DFT results

| Compound | Space group | Case | Theory | Remark | ΔE vs. the FM-initialized calculation [meV per Co atom] |
|---|---|---|---|---|---|
| tetragonal BaYCo2O5 | P4/mmm | (001)-layered antiferromagnetic order | r2SCAN meta-GGA | doubtful | -100.6 |
| monoclinic CoPtBr6 | C2/m | (010)-layered antiferromagnetic order | r2SCAN meta-GGA | doubtful: it includes the strain energy of another functional's geometry | -2.77 |
| tetragonal Rb2CoF4 | I4/mmm | ISPIN = 1 | r2SCAN meta-GGA | doubtful: it includes the strain energy of another functional's geometry | 1123 |
| rhombohedral CoAg | R-3m | (11-20)-layered antiferromagnetic order | RPA@PBEsol | doubtful: it includes the strain energy of another functional's geometry | 199.0 |
| hexagonal KCoBr3 | P6_3/mmc | ISPIN = 1 | DFT-LDA | doubtful: it includes the strain energy of another functional's geometry | 76.56 |
| cubic Co3Si | Pm-3m | ISPIN = 1 | RPA@PBEsol | doubtful: it includes the strain energy of another functional's geometry | 27.77 |
| NbCo5 | Cmmm | spins alternating (100) planes | r2SCAN meta-GGA | doubtful: it includes the strain energy of another functional's geometry | 249.4 |
| orthorhombic Co3Zn2B2 | Cmmm | ISPIN = 1 | HSE06 hybrid DFT | - | 651.0 |
| tetragonal Sc5Co4Sb | P4/mmm | ISPIN = 1 | DFT-LDA | doubtful: it includes the strain energy of another functional's geometry | -1.37 |
| LaCoGe | P4/nmm | spins alternating (100) planes | r2SCAN meta-GGA | doubtful | 37.86 |
| hexagonal Sc3Co2Al4 | P-6 | (0001)-layered antiferromagnetic order | PBEsol+SOC | doubtful: it includes the strain energy of another functional's geometry | 2.29 |
| orthorhombic Co5Al | Amm2 | ISPIN = 1 | GGA-PBEsol | doubtful | 156.0 |
| hexagonal La3CoAlS7 | P6_3 | ISPIN = 1 | GGA-PBEsol | - | 90.44 |
| K2CoTe2 | Ibam | no spin | r2SCAN meta-GGA | doubtful: it includes the strain energy of another functional's geometry | 852.7 |
| rhombohedral BaCoC2O6 | R-3m | ISPIN = 1 | r2SCAN+rVV10 | doubtful: it includes the strain energy of another functional's geometry | 1174 |
| CsCl-type cobalt monosilicide | Pm-3m | ISPIN = 1 | RPA@PBEsol | doubtful: it includes the strain energy of another functional's geometry | 28.11 |
| orthorhombic Co5Ga | Cmmm | ISPIN = 1 | WC | doubtful: it includes the strain energy of another functional's geometry | 82.88 |
| orthorhombic Au2CoGeS4 | Pmn2_1 | ISPIN = 1 | SCAN+rVV10 | doubtful: it includes the strain energy of another functional's geometry | 858.1 |
| tetragonal NbAl2Co | I4/mmm | (110)-layered antiferromagnetic order | rMS-RPBEl | doubtful: it includes the strain energy of another functional's geometry | -135.1 |
| tetragonal Co4Au5 | I4/mmm | ISPIN = 1 | DFT-LDA | doubtful: it includes the strain energy of another functional's geometry | 322.2 |
| orthorhombic dicobalt boride | Fddd | (100)-layered antiferromagnetic order | vdW-DF2 | doubtful: it includes the strain energy of another functional's geometry | 43.48 |
| trigonal Co3AuSn2 | P-3m1 | ISPIN = 1 | r2SCAN meta-GGA | doubtful: it includes the strain energy of another functional's geometry | 145.9 |
| monoclinic Sr2CaCoS6 | P2_1/c | (001)-layered antiferromagnetic order | HSEsol | doubtful: it includes the strain energy of another functional's geometry | -321.7 |
| Nb2CoAl4 | Cm | spins alternating (110) planes | HSEsol | doubtful: it includes the strain energy of another functional's geometry | -41.77 |
| tetragonal Y2Co4Si3P | P4mm | (101)-layered antiferromagnetic order | HSE06 hybrid DFT | doubtful: it includes the strain energy of another functional's geometry | 67.34 |
| rhombohedral Nb2Co3Zn2 | R-3m | ISPIN = 1 | HSE06 hybrid DFT | doubtful: it includes the strain energy of another functional's geometry | 250.8 |
| monoclinic CoPd2 | C2/m | (010)-layered antiferromagnetic order | HSE12s | doubtful: it includes the strain energy of another functional's geometry | -174.7 |
| rhombohedral CoAg4Al3 | R3m | ISPIN = 1 | N12 | doubtful: it includes the strain energy of another functional's geometry | 8.17 |
| Ta2Co6B | Fm-3m | no spin | WC | doubtful: it includes the strain energy of another functional's geometry | 0.33 |
| cubic CoPt7 | Fm-3m | (001)-layered antiferromagnetic order | GGA-PBEsol | doubtful | 97.46 |
| tetragonal La2CoPt3Ge4 | P-4m2 | (100)-layered antiferromagnetic order | r2SCAN meta-GGA | doubtful: it includes the strain energy of another functional's geometry | 68.07 |